{"formula": "α-cristobalite SiO2(101) with 4.9 single silanols per nm²", "case": "N atom (in C10H23MoN3; bonded to 2 C and Mo) of the adsorbed product of the step O-Mo(NtBu)2(NMe2)* + O → O-Mo(NtBu)2(NMeCH2)* + OH (earlier: Mo(NtBu)2(NMe2)2 binds at O-H and loses NMe2 as HNMe2), coverage 0.61 per nm²", "xc": "PBEsol ΔSCF on r²SCAN+rVV10 geometries", "remark": "its lab check passed, but had no case like this; the product may have lower forms", "core-level N 1s binding energy (from the vacuum level of the adsorbate-free surface, calibrated to one measured line) [eV]": 405.21}
{"formula": "dimerized Si(100) (2×1) with a monolayer of H, one on each dimer atom", "case": "N atom (in C2H6N; bonded to 2 C, and to Si of the surface) of the adsorbed product of the step Si-H* + HfCp(NMe2)3 → Si-NMe2* + HfH(C5H5)(NMe2)2, coverage 0.85 per nm²", "xc": "HSE06 ΔSCF on r²SCAN+rVV10 geometries", "remark": "the product may have lower forms", "core-level N 1s binding energy (from the vacuum level of the adsorbate-free surface, calibrated to one measured line) [eV]": 402.83}